gas-phase ion-pair formation e⁻ + TaF5(NHMe2) → TaF5⁻ + HNMe2⁺ + e⁻
functional: ωB97M-V//ωB97X-D3(BJ)
remark: not checked against measurements
thermochemical reaction threshold ΔE(0 K): 8.54 eV

H⁻ formation from gaseous MoH2Cl3 by electron-induced ion-pair dissociation, leaving MoHCl3⁺
functional: B2GP-PLYP-D3(BJ)//ωB97X-D3(BJ)
remark: not checked against measurements
thermochemical reaction threshold ΔE(0 K): 10.10 eV

gas-phase dissociative ionization e⁻ + HfCl3(NEtMe) → HfCl2(NEtMe) + Cl⁺ + 2 e⁻
functional: PBE0-D3(BJ)//ωB97X-D3(BJ)
remark: not checked against measurements
thermochemical reaction threshold ΔE(0 K): 18.25 eV

the gas-phase dissociative ionization e⁻ + ReO2H → ReO2 + H⁺ + 2 e⁻
functional: r2SCAN-D4//ωB97X-D3(BJ)
remark: not checked against measurements; a ground state's spin is unsure
thermochemical reaction threshold ΔE(0 K): 16.89 eV

gas-phase dissociative ionization e⁻ + Nb(OMe)2 → Nb(OMe) + OCH3⁺ (rearranged) + 2 e⁻
functional: ωB97M-V//ωB97X-D3(BJ)
remark: not checked against measurements
thermochemical reaction threshold ΔE(0 K): 12.30 eV

dissociative attachment process e + SiH3F → F⁻ + SiH3 in the gas phase
functional: PBE0-D3(BJ)//ωB97X-D3(BJ)
remark: not checked against measurements
thermochemical reaction threshold ΔE(0 K): 2.95 eV

gas-phase dissociative electron attachment e⁻ + Mo(NtBu)2(NH2) → Mo(NtBu)2⁻ + NH2
functional: B2GP-PLYP-D3(BJ)//ωB97X-D3(BJ)
remark: not checked against measurements
thermochemical reaction threshold ΔE(0 K): 3.05 eV

the gas-phase dissociative electron attachment e⁻ + WF2(NH2) → WF2 + NH2⁻
functional: r2SCAN-D4//ωB97X-D3(BJ)
remark: not checked against measurements; a ground state's spin is unsure
thermochemical reaction threshold ΔE(0 K): 3.61 eV

Cl⁻ formation from gaseous ZnCl2 by electron-induced ion-pair dissociation, leaving ZnCl⁺
functional: CCSD(T)//ωB97X-D3(BJ)
remark: not checked against measurements
thermochemical reaction threshold ΔE(0 K): 9.82 eV

gas-phase ion-pair formation e⁻ + PtMe3(OH) → PtMe2(OH)⁻ + CH3⁺ + e⁻
functional: B2GP-PLYP-D3(BJ)//ωB97X-D3(BJ)
remark: not checked against measurements
thermochemical reaction threshold ΔE(0 K): 9.65 eV

SiF4⁻ formation by DEA to SiF4·THF with loss of THF in the gas phase, thf: tetrahydrofuran
functional: B2GP-PLYP-D3(BJ)//ωB97X-D3(BJ)
remark: not checked against measurements
thermochemical reaction threshold ΔE(0 K): 0.65 eV

gas-phase dissociative electron attachment e⁻ + LaCl2(OMe) → LaCl2⁻ + OCH3
functional: B2GP-PLYP-D3(BJ)//ωB97X-D3(BJ)
remark: not checked against measurements
thermochemical reaction threshold ΔE(0 K): 3.69 eV

process ZrFCl2(g) + e⁻ → ZrFCl(g) + Cl⁺(g) + 2e⁻
functional: r2SCAN-D4//ωB97X-D3(BJ)
remark: not checked against measurements
thermochemical reaction threshold ΔE(0 K): 18.38 eV

gas-phase dissociative ionization e⁻ + 1,3,5-C6H3F3 → C6H2F3⁺ (SMILES Fc1[c]c(F)cc(F)c1) + H + 2 e⁻, parent molecule: 1,3,5-trifluorobenzene
functional: B2GP-PLYP-D3(BJ)//ωB97X-D3(BJ)
remark: this method's mean absolute error is over its lab check's limit
thermochemical reaction threshold ΔE(0 K): 14.57 eV

gas-phase electron-impact dissociative ionization SBr + e⁻ → S⁺ + Br + 2e⁻
functional: CCSD(T)//ωB97X-D3(BJ)
remark: not checked against measurements
thermochemical reaction threshold ΔE(0 K): 12.64 eV

the gas-phase dissociative ionization e⁻ + AlH2(SiH3) → AlH(SiH3) + H⁺ + 2 e⁻
functional: B2GP-PLYP-D3(BJ)//ωB97X-D3(BJ)
remark: not checked against measurements
thermochemical reaction threshold ΔE(0 K): 16.99 eV

gas-phase dissociative ionization e⁻ + InH(OtBu) → In(OtBu)⁺ + H + 2 e⁻
functional: ωB97M-V//ωB97X-D3(BJ)
remark: not checked against measurements
thermochemical reaction threshold ΔE(0 K): 9.06 eV

gas-phase dissociative ionization e⁻ + WEtCl5 → WEtCl4 + Cl⁺ + 2 e⁻
functional: r2SCAN-D4//ωB97X-D3(BJ)
remark: not checked against measurements
thermochemical reaction threshold ΔE(0 K): 15.23 eV

gas-phase DEA channel CoF(NH2) + e⁻ → CoF⁻ + NH2
functional: CCSD(T)//ωB97X-D3(BJ)
remark: not checked against measurements
thermochemical reaction threshold ΔE(0 K): 2.11 eV

gas-phase dissociative electron attachment e⁻ + nPrSH → nPr⁻ + SH, parent molecule: 1-propanethiol
functional: ωB97M-V//ωB97X-D3(BJ)
remark: not checked against measurements
thermochemical reaction threshold ΔE(0 K): 3.23 eV

H atom elimination from SiH(NiPr2) upon gas-phase electron capture to leave the Si(NiPr2)⁻ anion
functional: B2GP-PLYP-D3(BJ)//ωB97X-D3(BJ)
remark: not checked against measurements; a ground state's spin is unsure
thermochemical reaction threshold ΔE(0 K): 3.08 eV

the gas-phase dissociative electron attachment e⁻ + FeCp(CO) → Fe(CO) + Cp⁻
functional: ωB97M-V//ωB97X-D3(BJ)
remark: not checked against measurements; a ground state's spin is unsure
thermochemical reaction threshold ΔE(0 K): 2.34 eV

gas-phase ion-pair formation e⁻ + GeMe2F → GeMeF⁺ + CH3⁻ + e⁻
functional: CCSD(T)//ωB97X-D3(BJ)
remark: not checked against measurements
thermochemical reaction threshold ΔE(0 K): 10.68 eV

process GeOBr2(g) + e⁻ → GeBr2(g) + O⁺(g) + 2e⁻
functional: PBE0-D3(BJ)//ωB97X-D3(BJ)
remark: not checked against measurements
thermochemical reaction threshold ΔE(0 K): 17.09 eV

the gas-phase dissociative ionization e⁻ + TiCl3(StBu) → TiCl2(StBu) + Cl⁺ + 2 e⁻
functional: PBE0-D3(BJ)//ωB97X-D3(BJ)
remark: not checked against measurements
thermochemical reaction threshold ΔE(0 K): 16.86 eV

the gas-phase dissociative ionization e⁻ + TaH2F3 → TaH2F2 + F⁺ + 2 e⁻
functional: CCSD(T)//ωB97X-D3(BJ)
remark: not checked against measurements
thermochemical reaction threshold ΔE(0 K): 23.09 eV

F-atom loss on electron ionization of gaseous CF3CO (products: CF2CO⁺ + F + 2 e⁻), parent molecule: trifluoroacetyl radical
functional: CCSD(T)//ωB97X-D3(BJ)
remark: not checked against measurements
thermochemical reaction threshold ΔE(0 K): 13.28 eV

gas-phase electron-impact dissociative ionization e + MgBr(NH2) → MgBr⁺ + NH2 + 2e
functional: CCSD(T)//ωB97X-D3(BJ)
remark: not checked against measurements
thermochemical reaction threshold ΔE(0 K): 11.18 eV

F atom elimination from ZnFBr upon gas-phase electron capture to leave the ZnBr⁻ anion
functional: B2GP-PLYP-D3(BJ)//ωB97X-D3(BJ)
remark: not checked against measurements
thermochemical reaction threshold ΔE(0 K): 2.90 eV

gas-phase dissociative ionization e⁻ + AlH(NEtMe2) → Al(NEtMe2)⁺ + H + 2 e⁻
functional: r2SCAN-D4//ωB97X-D3(BJ)
remark: not checked against measurements
thermochemical reaction threshold ΔE(0 K): 7.74 eV

Cl⁻ formation from gaseous HfCl4(PH3) by electron-induced ion-pair dissociation, leaving HfCl3(PH3)⁺
functional: r2SCAN-D4//ωB97X-D3(BJ)
remark: not checked against measurements
thermochemical reaction threshold ΔE(0 K): 7.63 eV

gas-phase dissociative ionization e⁻ + SiMe2Et → SiMe2 + C2H5⁺ + 2 e⁻
functional: B2GP-PLYP-D3(BJ)//ωB97X-D3(BJ)
remark: not checked against measurements
thermochemical reaction threshold ΔE(0 K): 10.61 eV